Pt2AuZn8 (Immm) by DFT-r2SCAN => average volume per atom 15.0 A^3/atom
HfCo4B4 (P42/n) by DFT-r2SCAN => mean net atomic charge of Hf from Bader analysis 1.95 e, mean net atomic charge of Co from Bader analysis -0.09 e, mean net atomic charge of B from Bader analysis -0.40 e